r2SCAN meta-GGA run on TaW2MoN4 (tantalum tungsten molybdenum nitride) (Amm2, no. 38) finished: density = 14.11 g/cm³, mean distance to the nearest neighbour = 2.180 Å, lattice constant a = 2.874 Å, lattice constant b = 5.753 Å, lattice constant c = 9.976 Å, mean distance from the N site to its 6 nearest neighbours = 2.197 Å
HSE06+D3 run on BaSeS (Cmcm, no. 63) finished: calculated band gap = 1.9 eV
MACE-MPA-0+D3(BJ) (machine-learned potential) run on Ag2Ga2GeO6 (C2/m, no. 12) finished: bulk modulus = 111 GPa
optPBE-vdW run on NaAuHPS4 (P1) finished: energy of formation = -0.5 eV/atom
DFT (PBEsol) run on LiHfIrGe (lithium hafnium iridium germanide) (F-43m, no. 216) finished: lowest optical phonon at the zone centre (negative if imaginary) = 162.9 cm⁻¹, mean electronic relative permittivity = 16.80, long-wavelength refractive index (mean over directions) = 4.099, birefringence (extraordinary less ordinary index) = 0.000
rVV10 run on selenium monosulfide (P1, no. 1), +3% (010) biaxial strain, out-of-plane dimension fixed (remark: doubtful: it relaxed to a cell whose proportions differ from the given one's by over 8%) finished: lowest optical phonon at the zone centre (negative if imaginary) = 65.11 cm⁻¹
HISS run on Rb2CuAgZn2Se4 (C2/m, no. 12) finished: bulk modulus = 20 GPa
SevenNet-0 (machine-learned potential) run on CdPbF6 (cadmium lead fluoride) (R-3, no. 148) (remark: doubtful: it relaxed to a cell whose proportions differ from the given one's by over 8%) finished: lowest optical phonon at the zone centre (negative if imaginary) = 84.70 cm⁻¹
HSE06 hybrid DFT run on Al3BP3Sb (P3m1), at 4 GPa (remark: without LO-TO splitting) finished: top optical phonon = 609 cm-1
GW (G0W0@HSE06) run on Al2Ga2GeAs2Se (C2, no. 5) finished: calculated band gap = 2.0 eV
HSE06 hybrid DFT run on InGa5P3As3 (P3m1), on the lattice of InGa5P3Sb3 finished: calculated smallest direct gap = 0.340 eV
HSE06 hybrid DFT run on MgAg2Te2 (P-3m1) (remark: doubtful) finished: mean electron mass = 0.22 m_e
r2SCAN meta-GGA run on Rb5HBr3F (Cm, no. 8) finished: mean electron mass = 0.76 m_e
MACE-MPA-0+D3(BJ) (machine-learned potential) run on MgCdZn2SeS3 (Cm) finished: volume = 22 Å³/atom
DFT-LDA run on ordered In0.8Ga0.2P0.2As0.8 (R3m, no. 160), biaxially strained by +3% in the (0001) plane (remark: doubtful: the gap is so narrow that the bands may be crossed or inverted) finished: calculated smallest direct gap = 0.110 eV
HISS run on CuPt3Cd8 (Pm-3m) finished: calculated band gap = 0.0 eV
r2SCAN+D4 run on ordered AlSe0.75S0.25 (Cm, no. 8) finished: hole mass (harmonic mean over directions) = 0.580 m_e
vdW-DF-cx run on IrAgZn4Si2 (iridium silver zinc silicide) (P-6m2, no. 187), same cell size and shape as IrRhZn4Si2 finished: density of states within about 0.2 eV of the Fermi level = 0.252 states/eV per atom
PET-OMAD-S (machine-learned potential) run on CaIrGaMg intermetallic (R3m, no. 160) finished: energy of formation = -0.3 eV/atom
MACE-MPA-0 (machine-learned potential) run on Sc3Al3PNO6 (Cm, no. 8) (remark: doubtful: the cell and its end members may not have kept one structure) finished: energy of mixing from Sc3Al3N2O6 and Sc3Al3P2O6 in the C2/m structure = 12.86 meV/atom
DD-r2SCANH run on ordered ZnS0.2Te0.8 (R3m, no. 160), strained +1.12% in shear between [11-20] and [0001] finished: calculated smallest direct gap = 1.676 eV
rev-vdW-DF2 run on SrAg2GaSn intermetallic (C2, no. 5) finished: calculated band gap = 0.0 eV
DFT (PBEsol) run on Ni2PtAg3Bi6 (R-3) finished: density of states within about 0.4 eV of the Fermi level = 0.405 states/eV per atom
DFT-LDA run on SrLaAsS (R3m, no. 160) finished: calculated smallest direct gap = 0.897 eV
r2SCAN+rVV10 run on SnFe2I6 (C2/m) finished: volume = 35 Å³/atom
HSE06 hybrid DFT run on Ba2AgAs (barium silver arsenide) (R-3m, no. 166) (remark: without LO-TO splitting) finished: top optical phonon = 130 cm-1
r2SCAN meta-GGA run on Th2N2ClF (R3m, no. 160) finished: density = 7.987 g/cm³, mean distance to the nearest neighbour = 2.486 Å, mean distance from F to its 10 nearest neighbours = 2.978 Å, mean distance from Cl to its 10 nearest neighbours = 3.231 Å
vdW-DF3-opt1 run on Y2GeBr2 (R-3m, no. 166) (remark: doubtful: it includes the strain energy of another functional's geometry) finished: energy of formation = -1.7 eV/atom
DFT (PBEsol) run on RbPbIrH6 (rubidium lead iridium hydride) (P3m1, no. 156) finished: hole mass (harmonic mean over directions) = 1.491 m_e, shear modulus (Hill average) = 9.92 GPa, Young's modulus (Hill average) = 25.42 GPa, elastic constant C11 = 52.44 GPa, elastic constant C12 = 20.78 GPa
CHGNet 0.3.0 (machine-learned potential) run on niobium gallium carbide MAX phase (P6_3/mmc, no. 194), biaxially strained by +1.6% in the (10-10) plane finished: lowest optical phonon at the zone centre (negative if imaginary) = 28.13 cm⁻¹
DFT (PBEsol) run on CoMn intermetallic (Pm-3m, no. 221) finished: volume = 11 Å³/atom
r2SCAN meta-GGA run on Sr2SbBr (P4/mmm) finished: lowest optical phonon at the zone centre (negative if imaginary) = 47.24 cm⁻¹